Simulation summary

According to hybrid DFT (HSE06), the neutral S vacancy (site 7 of 7) in MgZn7S7Se (#156) (vs. pure elements, 48 atoms/cell) (remark: doubtful: it includes the strain energy of another functional's geometry) has an energy of formation of 4.01 eV.
According to N12, a neutral Sn vacancy in SnGe3 (Pmm2) (32-atom cell, Sn-rich) (remark: doubtful: it includes the strain energy of another functional's geometry) has an energy of formation of 1.94 eV.
At the PET-OMAD-S (machine-learned potential) level, a neutral Hf-on-Ti antisite in Hf2TiC3 (P-3m1) (48-atom cell, from the pure elements) shows an energy of formation of -0.20 eV.
According to DFT (r2SCAN), the neutral Ni vacancy (12-fold site) in Ni7GaP2 (#139) (vs. pure elements, 50 atoms/cell) has an energy of formation of 0.93 eV.
According to hybrid DFT (HSE06), neutral interstitial H in RbNaPtF6 (#149) (vs. pure elements, 27 atoms/cell) (remark: doubtful: it includes the strain energy of another functional's geometry) has an energy of formation of 0.00 eV.
According to PET-OMat-S (machine-learned potential), the neutral H vacancy (4-fold site) in CsNa2H3 (#71) (vs. pure elements, 30 atoms/cell) has an energy of formation of 0.90 eV.
According to rVV10, a neutral Se interstitial in Zr2SnPtSe8 (P3m1) (36-atom cell, from the pure elements) has an energy of formation of 1.44 eV.
According to rev-vdW-DF2, the neutral S vacancy (next to 3 Sb and 3 Sr) in Sr3Sb2S4Te2 (#166) (vs. pure elements, 33 atoms/cell) (remark: doubtful: it relaxed to a cell whose proportions differ from the given one's by over 8%) has an energy of formation of 2.83 eV.
According to r2SCAN+SOC, the neutral C vacancy in HfZrCS (#160) (vs. pure elements, 28 atoms/cell) (remark: doubtful: it includes the strain energy of another functional's geometry) has an energy of formation of 3.75 eV.
At the hybrid DFT (HSE06) level, the neutral P vacancy (site 2 of 3) in GaAl5P3As3 (#25) (vs. pure elements, 24 atoms/cell) (remark: doubtful: it includes the strain energy of another functional's geometry) shows an energy of formation of 4.50 eV.
At the r2SCAN+rVV10 level, a neutral Zn interstitial in Cd2Zn6S5Se3 (P3m1) (48-atom cell, from the pure elements) (remark: doubtful: the cells may differ in a second way, such as a distortion that only some of them made, so their differences needn't come from the stated change) shows an energy of formation of 2.72 eV.
At the hybrid DFT (HSE06) level, the neutral Pd vacancy (next to 10 Au and 2 Pd) in Pd3Au7 (#12) (supercell of 30 atoms, under gold-rich conditions) (remark: doubtful: it includes the strain energy of another functional's geometry) shows an energy of formation of 0.71 eV.
At the MS0 level, a neutral Pd-on-Hf antisite defect in HfFePdAl (#119) (vs. pure elements, 32 atoms/cell) (remark: doubtful: it includes the strain energy of another functional's geometry) shows an energy of formation of 0.99 eV.
At the DFT (r2SCAN) level, the neutral Ga vacancy (site 1 of 3) in InGa5P6 (#3) (vs. pure elements, 24 atoms/cell) shows an energy of formation of 4.64 eV.
At the DFT (r2SCAN) level, a neutral Sb vacancy (site 1 of 3) in Al4PSb3 (R3m) (32-atom cell, from the pure elements) shows an energy of formation of 3.76 eV.
At the MACE-MPA-0 (machine-learned potential) level, a neutral V vacancy (site 1 of 2) in V4AuCuC2 (P-6m2) (32-atom cell, from the pure elements) shows an energy of formation of 2.98 eV.
At the hybrid DFT (HSE06) level, neutral interstitial H in Y8Sn5Bi (#82) (vs. pure elements, 28 atoms/cell) (remark: doubtful: it includes the strain energy of another functional's geometry) shows an energy of formation of -0.41 eV.
According to hybrid DFT (HSE06), the neutral Se vacancy (site 5 of 5) in MgZn7SSe7 (#8) (vs. pure elements, 32 atoms/cell) (remark: doubtful: it includes the strain energy of another functional's geometry) has an energy of formation of 3.75 eV.
According to AM05, a neutral Hg-on-Zn antisite defect (site 2 of 5) in Hg3Zn5S8 (#6) (vs. pure elements, 32 atoms/cell) (remark: doubtful: it includes the strain energy of another functional's geometry) has an energy of formation of 0.73 eV.
According to hybrid DFT (HSE06), neutral interstitial Ge in Sr3GeO (#74) (vs. pure elements, 30 atoms/cell) (remark: doubtful: it includes the strain energy of another functional's geometry) has an energy of formation of 1.77 eV.
At the r2SCAN+rVV10 level, a neutral Si vacancy (site 4 of 4) in Ge3Si (Pm) (64-atom cell, Si-rich) (remark: doubtful) shows an energy of formation of 3.00 eV.
According to DFT-PBEsol, the neutral Ag vacancy in CaAgBi (#36) (vs. pure elements, 24 atoms/cell) has an energy of formation of 0.23 eV.
According to hybrid DFT (HSE06), neutral interstitial I in Ca2AgO6I (#146) (vs. pure elements, 30 atoms/cell) (remark: doubtful: it includes the strain energy of another functional's geometry) has an energy of formation of 3.89 eV.
At the WC level, a neutral Fe vacancy in FeAl5 (I4/mcm) (24-atom cell, Al-rich) (remark: doubtful: it includes the strain energy of another functional's geometry) shows an energy of formation of 0.87 eV.